{"formula": "O_i in the interfacial region of SiO2 on Si(111)", "case": "0.9 Å into the Si from interface 1, bonded to 2 Si at charge 0", "xc": "TASK", "remark": "one site in one model; shallow levels aren't counted; the defect moves or rebonds away from this site", "Fermi-level-independent charge state within the band gap of Si [e]": 0.00}
{"formula": "regular Si atom (as a self-trapping site) near the interface of HfO2/SiO2 on Si(001) (model 2)", "case": "1.6 Å into a-SiO2 from interface 3, where SiO2 meets HfO2 (second interface), site with 4 bonds to O", "xc": "r2SCAN meta-GGA", "remark": "one site in one model; shallow levels aren't counted", "Fermi-level-independent charge state within the band gap of Si [e]": 0.00}